DFT results

r2SCAN run on monoclinic AsGe₂Mg₄Ni₆O₁₆ (Cm) finished: largest local moment = 1.57 Bohr magnetons, μ0M = 0.12 T, energy by which FM order is favored over the best competing order = -104 meV per magnetic atom
r2SCAN run on rhombohedral Fe₂H₁₃Mn₅ (R3m) finished: largest local moment = 3.96 Bohr magnetons, μ0M = 0.00 T, absolute spin polarisation at the Fermi level = 0.00 %, energy by which FM order is favored over the best competing order = -176 meV per magnetic atom
r2SCAN run on orthorhombic Be₄Co₃Ru (Fmm2) (remark: the magnetic order is undecided) finished: largest local moment = 1.56 Bohr magnetons, μ0M = 0.59 T, absolute spin polarisation at the Fermi level = 70 %, energy by which FM order is favored over the best competing order = 3 meV per magnetic atom
r2SCAN run on orthorhombic B₃Fe₂W (Cmcm) finished: largest local moment = 2.30 Bohr magnetons, μ0M = 0.00 T, absolute spin polarisation at the Fermi level = 0.00 %, energy by which FM order is favored over the best competing order = -17.7 meV per magnetic atom
r²SCAN+U run on trigonal Cr₂Mn₂Ni₂O₉ (P3̄c1) finished: largest local moment = 2.71 Bohr magnetons, μ0M = 0.00 T, energy by which FM order is favored over the best competing order = -27 meV per magnetic atom
r2SCAN run on orthorhombic C₃Cr₂V₂ (Cmcm) (remark: the magnetic order is undecided) finished: largest local moment = 1.70 Bohr magnetons, μ0M = 0.00 T, absolute spin polarisation at the Fermi level = 0.00 %
r2SCAN run on Chevrel-phase Mo₆S₈Sr finished: largest local moment = 0.16 Bohr magnetons, μ0M = 0.07 T, absolute spin polarisation at the Fermi level = 19 %, energy by which FM order is favored over the best competing order = 5 meV per magnetic atom
r²SCAN+U run on Cu2AlO4 (P2/m) finished: largest local moment = 0.71 Bohr magnetons, μ0M = 0.00 T, energy by which FM order is favored over the best competing order = -3 meV per magnetic atom
r2SCAN run on cubic FeS₈V₄ (F4̄3m) finished: largest local moment = 3.31 Bohr magnetons, μ0M = 0.10 T, absolute spin polarisation at the Fermi level = 93 %
r2SCAN run on Cs2Rb8Cr11Te16 (P1) finished: largest local moment = 3.66 Bohr magnetons, μ0M = 0.03 T, energy by which FM order is favored over the best competing order = -47 meV per magnetic atom
r2SCAN run on rhombohedral Al₁₃Co₁₅ (R3̄) (remark: the magnetic order is undecided) finished: largest local moment = 2.23 Bohr magnetons, μ0M = 0.00 T, absolute spin polarisation at the Fermi level = 0.00 %, energy by which FM order is favored over the best competing order = -4 meV per magnetic atom
r2SCAN run on ScTi3S4 (P-6m2) (remark: the magnetic order is undecided) finished: largest local moment = 0.37 Bohr magnetons, μ0M = 0.09 T, absolute spin polarisation at the Fermi level = 50 %, energy by which FM order is favored over the best competing order = 0.0 meV per magnetic atom
r2SCAN run on monoclinic AgCuNiO₄ (P2/m) (remark: the magnetic order is undecided) finished: largest local moment = 0.08 Bohr magnetons, μ0M = 0.01 T, energy by which FM order is favored over the best competing order = 1 meV per magnetic atom
r2SCAN run on orthorhombic BeCrLuO₄ (Pnma) finished: largest local moment = 2.41 Bohr magnetons, μ0M = 0.00 T, energy by which FM order is favored over the best competing order = -1 meV per magnetic atom
r2SCAN run on tetragonal Co₃Fe₈Ga (P4/mmm) finished: largest local moment = 2.97 Bohr magnetons, μ0M = 2.26 T, absolute spin polarisation at the Fermi level = 16 %, energy by which FM order is favored over the best competing order = 69 meV per magnetic atom
r²SCAN+U run on monoclinic AgFeGe₂O₆ (C2/c) finished: largest local moment = 3.98 Bohr magnetons, μ0M = 0.00 T, energy by which FM order is favored over the best competing order = -26 meV per magnetic atom
r²SCAN+U run on rhombohedral copper metagermanate (R3̄) finished: largest local moment = 0.70 Bohr magnetons, μ0M = 0.00 T, energy by which FM order is favored over the best competing order = -32 meV per magnetic atom
r²SCAN+U run on Fe2O3 (Cmc21) finished: largest local moment = 3.63 Bohr magnetons, μ0M = 0.00 T, energy by which FM order is favored over the best competing order = -334 meV per magnetic atom [lab value: Fe2O3 (hematite, R-3c): ordered moment = 4.9 μB (for Fe, bulk); Fe2O3 (γ (maghemite)): saturation magnetisation = 0.524 T]
r2SCAN run on orthorhombic Cs₂Se₃V (Cmcm) (remark: the magnetic order is undecided) finished: largest local moment = 1.13 Bohr magnetons, μ0M = 0.06 T, energy by which FM order is favored over the best competing order = 0.0 meV per magnetic atom
r²SCAN+U run on rhombohedral CaFe₂Na₃O₁₂P₃ (R3̄c) finished: largest local moment = 3.48 Bohr magnetons, μ0M = 0.00 T, energy by which FM order is favored over the best competing order = -5 meV per magnetic atom
r2SCAN run on NaFe4P12 (Im-3) finished: largest local moment = 0.69 Bohr magnetons, μ0M = 0.13 T, absolute spin polarisation at the Fermi level = 84 %, energy by which FM order is favored over the best competing order = 10 meV per magnetic atom
r²SCAN+U run on monoclinic cobalt(II) pyrovanadate (P2₁/c) finished: largest local moment = 2.59 Bohr magnetons, μ0M = 0.00 T, energy by which FM order is favored over the best competing order = -3 meV per magnetic atom
r2SCAN run on MnFeSi4 (P4/mmm) (remark: the magnetic order is undecided) finished: largest local moment = 0.74 Bohr magnetons, μ0M = 0.14 T, absolute spin polarisation at the Fermi level = 37 %, energy by which FM order is favored over the best competing order = 3 meV per magnetic atom
r²SCAN+U run on Mg4MnO5 (R-3m) finished: largest local moment = 4.21 Bohr magnetons, μ0M = 0.00 T, energy by which FM order is favored over the best competing order = -78 meV per magnetic atom
r²SCAN+rVV10 run on orthorhombic La₄N₅Ru (Immm) finished: largest local moment = 0.72 Bohr magnetons, μ0M = 0.06 T, absolute spin polarisation at the Fermi level = 38 %, energy by which FM order is favored over the best competing order = 7 meV per magnetic atom
r2SCAN run on triclinic Gd₃O₁₂Y₅ (P1) (remark: the magnetic order is undecided) finished: largest local moment = 6.85 Bohr magnetons, μ0M = 0.27 T, energy by which FM order is favored over the best competing order = -2 meV per magnetic atom
r2SCAN run on cubic CaCu₆O₈ (Fm3̄m) (remark: the magnetic order is undecided) finished: largest local moment = 0.46 Bohr magnetons, μ0M = 0.12 T, absolute spin polarisation at the Fermi level = 42 %, energy by which FM order is favored over the best competing order = -10 meV per magnetic atom
r2SCAN run on cubic Cs₂O₆PaU (Fm3̄m) (remark: the magnetic order is undecided) finished: largest local moment = 0.93 Bohr magnetons, μ0M = 0.07 T, energy by which FM order is favored over the best competing order = 0.0 meV per magnetic atom
PBEsol run on trigonal Be₁₅FePd₂ (P3m1) finished: largest local moment = 0.60 Bohr magnetons, μ0M = 0.05 T, absolute spin polarisation at the Fermi level = 39 %, energy by which FM order is favored over the best competing order = 6 meV per magnetic atom
r²SCAN+U run on tetragonal Ba₂CuO₆W (I4/mmm) finished: largest local moment = 0.73 Bohr magnetons, μ0M = 0.00 T, energy by which FM order is favored over the best competing order = -21 meV per magnetic atom
r²SCAN+U run on TiTaO4 (C2) finished: largest local moment = 0.70 Bohr magnetons, μ0M = 0.00 T, energy by which FM order is favored over the best competing order = -2 meV per magnetic atom
r²SCAN+U run on monoclinic O₄PbTl₂V (P2₁/m) (remark: the magnetic order is undecided) finished: largest local moment = 0.74 Bohr magnetons, μ0M = 0.07 T, energy by which FM order is favored over the best competing order = 0.0 meV per magnetic atom